VGaO2 (R-3m) by MACE-MPA-0 (machine-learned potential) (remark: doubtful: it relaxed to a cell whose proportions differ from the given one's by over 8%) -> wavenumber of the lowest-lying optical phonon at the Brillouin zone centre (negative if imaginary) 41.86 cm-1
In2B2PAs3 (Cm, #8), +0.75% (010) biaxial strain by DFT (PBEsol) -> volume 19.5 Å³/atom
hafnium titanium tantalum silicide HfTiTa2Si8 (P2, #3), strained +2.25% in shear between [001] and [010] by DFT (PBEsol) -> D(E) averaged from about 0.4 eV below to about 0.4 eV above EF 0.271 states/eV per atom, strain energy per atom 2.334 meV/atom, shear component of the stress tensor 2.233 GPa
Xe (P63/mmc), at 6 GPa by r2SCAN+D3(BJ) -> harmonic average of the effective mass of holes over crystal directions 0.836 m_e
tantalum molybdenum nitride Ta3MoN2 (P3m1, #156), (0001) biaxial strain, ε∥ = +3%, ε⊥ = 0 by r2SCAN meta-GGA -> D(E) averaged from about 0.2 eV below to about 0.2 eV above EF 0.539 states/eV per atom, strain energy per atom 39.30 meV/atom, mean in-plane stress σ∥ (positive = tensile) 14.82 GPa
Ca-Pt-Zn compound Ca2Pt2Zn (Immm, #71) by rev-vdW-DF2 -> volume 21.1 Å³/atom
Pb5Ge4Si7 (Pm, #6) by r2SCAN meta-GGA -> D(E) averaged from about 0.4 eV below to about 0.4 eV above EF 0.200 states/eV per atom
FeS (P63/mmc) by PET-OMat-S (machine-learned potential) -> heat of formation -0.25 eV atom⁻¹; vs expt.: FeS (iron-rich pyrrhotite): formation enthalpy -23.9 kcal/mol (298 K)
VAlO3 (P63/mmc), spins parallel by DFT (PBEsol) -> maximum local spin moment 1.851 Bohr magnetons, D(E) averaged from about 0.4 eV below to about 0.4 eV above EF 0.532 states/eV per atom, near-EF spin polarization 99.94 %
iron oxide Fe9O10 (P-1, #2) by r2SCAN meta-GGA (remark: not the ground state) -> volume 10.0 Å³/atom
La-Rh-Fe-Bi compound La2Rh4FeBi3 (P-4m2, #115) by PET-OMat-S (machine-learned potential) (remark: not the ground state) -> elastic modulus C44 28.19 GPa, Poisson's ratio (Voigt–Reuss–Hill average) 0.383, isotropic aggregate VP 3.665 km/s, vt (polycrystal) 1.597 km/s, Debye temperature from elastic wave velocities 190.6 K
C5N4 (R3c, #161), strained +4.5% in shear between [1-100] and [11-20] by mBJ (remark: doubtful) -> conduction-band effective mass 4.26 m_e
Sc-Ag compound Sc2Ag (I4/mmm, #139) by DFT (PBEsol) -> calculated VBM–CBM gap 0.00 eV
magnesium molybdenum selenide Mg2MoSe5 (Cmcm, #63), at 15 GPa by DFT (PBEsol) -> volume 17.8 Å³/atom
tritin tetroxide (P21/c, #14) by HSE06 hybrid DFT -> calculated Eg^dir 2.760 eV
AlB2-type TaB2 (P6/mmm), -0.5% uniaxial strain along [0001] by DFT-LDA -> D(E) averaged from about 0.2 eV below to about 0.2 eV above EF 0.326 states/eV per atom, mean magnitude of the group velocity on the Fermi surface 8.885 10⁵ m/s
tin magnesium sulfide Sn3MgS4 (Pm-3m, #221) by r2SCAN meta-GGA -> K0 62 GPa
Ir-In compound Ir7In (Fm-3m, #225) by PET-OMAD-S (machine-learned potential) -> K0 291 GPa
NaAlSe2 (P-3m1) by DFT (PBEsol) -> Debye temperature from elastic wave velocities 328.5 K
Ag2B2SSe3 (P1), P1 order with 50% unlike pairs by HSE06 hybrid DFT -> theoretical density 5.768 g/cm3, average nearest-neighbor distance 2.147 angstrom, a-axis lattice constant 5.699 angstrom, unit-cell edge length b 5.939 angstrom, cell length c 10.13 angstrom
lanthanum nickel gallium silicide LaNiGaSi (Cmcm, #63) by r2SCAN meta-GGA -> calculated VBM–CBM gap 0.00 eV
antiperovskite Li3SeH, -0.5% (111) biaxial strain by r2SCAN meta-GGA -> strain energy per atom 0.319 meV/atom, mean in-plane stress σ∥ (positive = tensile) -0.591 GPa
Cd7S2Se2Te3 (R-3m, #166) by MACE-MPA-0 (machine-learned potential) (remark: without LO-TO splitting) -> top zone-centre optical mode 214 cm-1
ordered Hf0.5Zr0.5O2 (Pmmn, #59) by r2SCAN meta-GGA -> conduction-band effective mass 1.00 m_e
BaSrRu2O6 (P3m1) by SevenNet-0 (machine-learned potential) -> wavenumber of the lowest-lying optical phonon at the Brillouin zone centre (negative if imaginary) -120.5 cm-1
Ba4C2N4Br2ICl (P1, #1) by r2SCAN meta-GGA -> conduction-band effective mass 0.50 m_e
palladium iridium telluride Pd3IrTe6 (Cm, #8) by DFT-LDA -> D(E) averaged from about 0.2 eV below to about 0.2 eV above EF 0.440 states/eV per atom
Cr-Pt-Pd-Ni compound Cr2PtPdNi2 (P4/mmm, #123) by SCAN (remark: not the ground state; doubtful: it includes the strain energy of another functional's geometry) -> heat of formation 0.08 eV atom⁻¹
Ni-In compound Ni2In3 (P-3m1, #164), -1.2% uniaxial deformation along [0001] by HSE06 hybrid DFT -> calculated VBM–CBM gap 0.00 eV
Fe4CoGa5 (P4/mmm), +2% biaxial strain in the (001) plane by DFT (PBEsol) -> D(E) averaged from about 0.2 eV below to about 0.2 eV above EF 0.974 states/eV per atom, near-EF spin polarization -66.77 %, maximum local spin moment 0.818 Bohr magnetons, strain energy per atom 6.466 meV/atom, mean in-plane stress σ∥ (positive = tensile) 4.587 GPa
chromium mercury nitride Cr2HgN (Pmmn, #59) by DFT (PBEsol) (remark: without LO-TO splitting) -> top zone-centre optical mode 573 cm-1
SrCuSe2 (Cmcm), +2.4% biaxial strain in the (001) plane, other dimensions held by DFT (PBEsol) -> D(E) averaged from about 0.2 eV below to about 0.2 eV above EF 0.144 states/eV per atom, strain energy per atom 8.444 meV/atom, mean in-plane stress σ∥ (positive = tensile) 2.161 GPa